## H_i near the SiO₂/4H-SiC(0001) and (000-1) interfaces (structure model 3), 2.0 Å into a-SiO₂ from interface 2 (C-face 4H-SiC(0001̄)/SiO₂), coordinated by 1 C in charge state +1, by 1 C in charge state -1
HSE06 results
remark: one site in one model; its depth differs with its charge
spin-only total magnetic moment of the supercell, charge state -1: 0.00 Bohr magnetons
H–C bond length, the shortest bond of the H atom, in charge state -1: 1.090 Å
q_IAO(H), charge state -1: 0.20 e